{"compound": "CePt2Zn3", "space_group": "P6/mmm", "method": "PBEsol", "spin polarization near EF [%]": 50.17}
{"compound": "ErZrBi", "space_group": "P4/nmm", "system": "under 6 GPa pressure", "method": "MGGAC", "spin polarization near EF [%]": -67.61, "largest single-site spin moment (m_max) [Bohr magnetons]": 2.634}
{"compound": "Y2Co6Al3B", "space_group": "P-6m2", "system": "[0001] axis strained uniaxially by -1%", "method": "HSE06", "remark": "doubtful", "spin polarization near EF [%]": 47.65, "strain-induced change in total energy [meV/atom]": 0.747, "uniaxial tensile stress (negative in compression) [GPa]": -1.643}
{"compound": "Co3Cu", "space_group": "P63/mmc", "method": "SCAN+rVV10", "spin polarization near EF [%]": -60.90, "largest single-site spin moment (m_max) [Bohr magnetons]": 1.903}
{"compound": "EuHg", "space_group": "Pm-3m", "system": "started as Pnma", "method": "r2SCAN", "spin polarization near EF [%]": 74.82, "largest single-site spin moment (m_max) [Bohr magnetons]": 6.536, "total energy with respect to the CsCl structure type [meV/atom]": -1.24}
{"compound": "Cr4MgGa", "space_group": "P4/nmm", "method": "r2SCAN+rVV10", "remark": "not the ground state; doubtful", "spin polarization near EF [%]": -0.57, "largest single-site spin moment (m_max) [Bohr magnetons]": 2.959}
{"compound": "Hf2Mn3Fe", "space_group": "R-3m", "system": "+1.5% isotropic strain within the (10-10) plane", "method": "PBEsol", "spin polarization near EF [%]": 5.71, "largest single-site spin moment (m_max) [Bohr magnetons]": 1.538, "strain-induced change in total energy [meV/atom]": 5.666, "average in-plane normal stress (+ tensile, − compressive) [GPa]": 4.297}
{"compound": "HfVTi3S10", "space_group": "P3m1", "method": "LDA", "spin polarization near EF [%]": 27.46, "largest single-site spin moment (m_max) [Bohr magnetons]": 1.022}
{"compound": "In2CoAu3Sn3", "space_group": "P3m1", "system": "at the lattice parameters of In2AgAu3Sn3", "method": "r2SCAN+rVV10", "remark": "doubtful", "spin polarization near EF [%]": -42.43}
{"compound": "VPt3Se6Te2", "space_group": "P3m1", "system": "[11-20] axis strained uniaxially by -1%", "method": "SCAN+rVV10", "spin polarization near EF [%]": 37.13, "largest single-site spin moment (m_max) [Bohr magnetons]": 1.856}
{"compound": "SrCu2AsF8", "space_group": "P-1", "method": "PBEsol", "spin polarization near EF [%]": -94.09, "largest single-site spin moment (m_max) [Bohr magnetons]": 0.404}
{"compound": "CoNiCl6", "space_group": "R3m", "method": "r2SCAN+rVV10", "spin polarization near EF [%]": 62.63, "largest single-site spin moment (m_max) [Bohr magnetons]": 1.048}